* orthorhombic TaFeRuIr (space group Pmmm, No. 47): r²SCAN nearest neighbours (Fe–Ir) 2.66 Å, nearest neighbours (Ta–Ru) 2.66 Å
* Suzuki-type Na6FeCl8: r2SCAN+U net moment 0.0 μB/atom
* cubic BaZr3O4F6 (space group Fm-3m, No. 225): r2SCAN shifted to the HSE06 gap onset of direct absorption at 10 per μm 6.96 eV, direct absorption at 589 nm 0.00 per μm, efficiency of an ideal solar cell 0.5 μm thick by direct absorption 0.0 %
* cubic Ra2FePuO6 (space group Fm-3m, No. 225): r2SCAN+U net moment 0.8 μB/atom
* monoclinic AgHgPS4 (space group Pc, No. 7): r²SCAN bulk modulus 35 GPa
* PuPO4 monazite: r²SCAN energy of formation -3.1 eV/atom
* monoclinic CrF4 (space group C2/c, No. 15): r2SCAN+U+rVV10 net moment 0.0 μB/atom
* tetragonal Ta2NbIr (space group P4_2/mmc, No. 131): r²SCAN colour CIELAB (L*) 83, colour CIELAB (a*) 0.00, colour CIELAB (b*) -2, colour CIELAB (C*) 2
* orthorhombic BaPtBiAs (space group Cmcm, No. 63): r2SCAN+rVV10 resistivity times mean free path along worst axis 78.2 ×10⁻¹⁶ Ω m²
* Zr3Mn2Ni (space group P4/mmm): r²SCAN plasma frequency 2.91 eV, rms Fermi velocity 3.08 ×10⁵ m/s, resistivity times mean free path 19.6 ×10⁻¹⁶ Ω m², lowest plasma frequency 1.43 eV, highest plasma frequency 3.42 eV, resistivity times mean free path along best axis 14.3 ×10⁻¹⁶ Ω m²
* orthorhombic CuAlTiS4 (space group Imma, No. 74): r²SCAN absorption of a small sphere in water (400 to 700 nm) 13 μm²/μm³, absorption of a small sphere in water (700 to 1350 nm) 4.7 μm²/μm³
* tetragonal K3HgBr5 (space group I4/mcm, No. 140): r2SCAN+rVV10 volume 32 Å³/atom
* triclinic C20H10N4O2 (space group P-1, No. 2): r2SCAN+rVV10 field gradient Vzz (O) -13.6 ×10²¹ V/m², field gradient's asymmetry (O) 0.45, quadrupole coupling size (O) 8.41 MHz, highest NQR line (O) 2.43 MHz
* trigonal Mg3IrCu2 (space group P-3m1, No. 164): r²SCAN states at the Fermi level 0.28 per eV per atom
* rhombohedral CePuO4 (space group R-3m, No. 166): r2SCAN+U magnetisation 0.58 T
* monoclinic Cs2Na2IrO4 (space group C2/m, No. 12): r²SCAN net moment 0.0 μB/atom